First-principles data

Rb3La2YSe6 (C2/m); r2SCAN+rVV10; a-axis hole effective mass 0.74 m0; hole effective mass along b 0.76 m0; out-of-plane hole effective mass (⊥ ab) 3.6 m0
K$_2$Hg$_3$Te$_2$ (potassium mercury telluride) (C2/m); r2SCAN+rVV10; hole effective mass at 15° from the a axis 0.51 m0; hole effective mass along b 1.4 m0; hole effective mass at 15° from the normal to the ab plane 2.9 m0
FeScTeO$_6$ (P4$_2$nm); r2SCAN+U; hole effective mass in the ab plane 1.9 m0; hole effective mass along c 2.2 m0
C$_{10}$H$_{22}$I$_2$N$_{10}$NiS$_2$ (P$\bar{1}$); r2SCAN+rVV10; hole mass 14° off the bc-plane normal 15 m0; hole mass along an axis tilted 21° from [1$\bar{1}$$\bar{1}$] 47 m0
K$_2$CuPt$_2$O$_6$ (potassium copper platinum oxide) (C2/m); r²SCAN; hole effective mass along b 21 m0
Ag14Sn2Te9 (P-1); r2SCAN+rVV10; hole effective mass at 20° from the a axis 0.42 m0; effective mass of holes at 11° to the ac-plane normal 0.60 m0; hole effective mass at 17° from the normal to the ab plane 1.6 m0
Li$_4$SrBr$_6$ (lithium strontium bromide) (Cmcm); r²SCAN; hole effective mass along b 1.7 m0; hole effective mass along c 5.2 m0; a-axis hole effective mass 5.5 m0
Sr$_2$Ca$_2$Bi$_2$S (strontium calcium bismuth sulfide) (I4/mmm); r2SCAN+rVV10; hole effective mass in the ab plane 1.2 m0; hole effective mass along c 0.19 m0
C$_8$H$_6$Br$_2$O$_4$ (P2$_1$/c); r2SCAN+rVV10; hole effective mass at 4° from the c axis 2.4 m0; hole mass 4° off the bc-plane normal 4.6 m0; hole effective mass along b 5.7 m0
LiSiS$_2$ (P2/m); r²SCAN; hole effective mass along b 0.32 m0; hole mass along an axis tilted 3° from [10$\bar{1}$] 3.6 m0; hole mass along an axis tilted 3° from [101] 7.2 m0
Ca$_6$N$_3$HI$_2$ (P$\bar{3}$m1); r²SCAN; hole effective mass in the ab plane 1.9 m0
ZnMnO(PO$_4$) (C2/c); r2SCAN+U; hole effective mass at 2° from the c axis 1.7 m0; hole mass 2° off the bc-plane normal 4.5 m0; hole effective mass along b 4.6 m0
Rb$_2$Ba$_2$IrO$_6$ (rubidium barium iridium oxide) (C2/m); r²SCAN; hole effective mass along b 3.5 m0; hole effective mass at 8° from the a axis 6.2 m0; hole effective mass at 8° from the normal to the ab plane 28 m0
Mo$_2$(PO$_4$)$_3$ (P1); r2SCAN+U; hole effective mass at 19° from the normal to the ab plane 3.3 m0; hole effective mass at 10° from the a axis 4.0 m0; hole mass along an axis tilted 20° from [011] 22 m0
C$_5$NCl$_5$ (Pc); r2SCAN+rVV10; hole effective mass at 18° from the normal to the ab plane 3.7 m0; hole effective mass at 18° from the a axis 13 m0; hole effective mass along b 13 m0
NaMn(AsO4)(CO3) (P21); r2SCAN+U; hole mass 24° off the bc-plane normal 7.9 m0; hole mass along an axis tilted 5° from [101] 16 m0; hole effective mass along b 36 m0
CsVSe$_2$S (P$\bar{1}$); r2SCAN+rVV10; a-axis hole effective mass 0.67 m0; effective hole mass along a direction 17 degrees from the crystallographic b axis 44 m0
C$_8$H$_{12}$BGaIN$_4$S$_2$ (C2/m); r2SCAN+rVV10; hole effective mass at 16° from the c axis 4.7 m0; hole mass 16° off the bc-plane normal 9.2 m0; hole effective mass along b 11 m0
BiAuOSe (P2$_1$); r²SCAN; hole mass along an axis tilted 28° from [10$\bar{1}$] 0.98 m0; hole effective mass along b 1.2 m0; hole mass along an axis tilted 6° from [101] 3.1 m0
C8H20Cl3NPd (Immm); r2SCAN+rVV10; hole effective mass along b 38 m0
Eu2NiMnO6 (P21/c); r2SCAN+U; hole effective mass at 9° from the normal to the ab plane 1.3 m0; hole effective mass at 9° from the a axis 2.0 m0; hole effective mass along b 2.0 m0
AgGaP$_2$Se$_6$ (P$\bar{3}$1c); r2SCAN+rVV10; hole effective mass in the ab plane 1.3 m0; hole effective mass along c 2.9 m0
Mg2AsN3 (Cmc21); r²SCAN; hole effective mass along c 0.86 m0; a-axis hole effective mass 1.6 m0; hole effective mass along b 3.1 m0
TlPdUSe$_3$ (thallium palladium uranium selenide) (Cmcm); r2SCAN+rVV10; a-axis hole effective mass 1.6 m0; hole effective mass along b 2.6 m0; hole effective mass along c 3.9 m0
ZnMnIn$_4$S$_8$ (zinc manganese indium sulfide) (Cm); r2SCAN+rVV10; hole effective mass along b 0.77 m0; hole effective mass along c 10 m0
C$_{14}$H$_{16}$F$_2$N$_2$O$_3$ (P$\bar{1}$); r2SCAN+rVV10; effective hole mass along a direction 2 degrees from the crystallographic b axis 2.9 m0
C$_{27}$H$_{33}$N$_3$O$_5$ (P1); r2SCAN+rVV10; effective hole mass along a direction 10 degrees from the crystallographic b axis 15 m0
C2H12F6N2Si (C2/c); r2SCAN+rVV10; hole effective mass along b 37 m0; hole mass along an axis tilted 17° from [10$\bar{1}$] 40 m0
triclinic FeVO$_4$ (P$\bar{1}$); r2SCAN+U; hole mass along an axis tilted 19° from [111] 12 m0; hole mass along an axis tilted 16° from [1$\bar{1}$1] 14 m0
Na2TlBO3 (Pmmn); r²SCAN; a-axis hole effective mass 0.41 m0; hole effective mass along b 1.9 m0; hole effective mass along c 2.9 m0
K5SrNbP4 (Cc); r2SCAN+rVV10; hole effective mass at 12° from the c axis 7.2 m0; hole effective mass along b 9.5 m0; hole mass 12° off the bc-plane normal 11 m0
KFe$_2$Br$_8$ (potassium iron bromide) (C2/m); r2SCAN+U+rVV10; hole effective mass along b 1.1 m0; hole effective mass at 2° from the c axis 12 m0; hole mass 2° off the bc-plane normal 36 m0